Computed values

At the SevenNet-l3i5 (machine-learned potential) level, Ba3O9Sn2Ti in P-3m1 shows a cell volume per atom of 14.1 Å³ per atom.

At the GGA-PBE level, TmMnAl9 in P63/mmc shows a lattice parameter a of 7.333 angstrom and a cell length c of 8.258 angstrom.

At the GGA-PBE level, FeNbO6Pb2 in P4/mmm (remark: doubtful) shows a cell volume per atom of 13.2 Å³ per atom.

According to RPBE, Al4CoCu2Rh in P4/mmm (remark: doubtful) has a density of states within about 0.2 eV of the Fermi energy of 0.405 states/eV per atom.

According to HSE06@PBE, InAl3P2As2 in Pmm2 (-0.8% uniaxial strain along [100]) has a theoretical minimum direct energy gap of 1.992 eV.

According to GW (G₀W₀@PBE), indium(III) fluoride in Pm-3m (-2.4% biaxial strain in the (001) plane) has a theoretical minimum direct energy gap of 8.475 eV. When unstrained InF3 (R-3c) is measured, the band gap is 8.2 eV.

At the PET-MAD-S 1.6 (machine-learned potential) level, Hf2N4NbTa in P-6m2 (P-6m2 order with 20% unlike pairs) shows a formation energy from the elements of -1.61 eV per atom.

According to GGA-PBEsol, Cd2O6SiSn in Fm-3m has a formation energy from the elements of -1.53 eV per atom.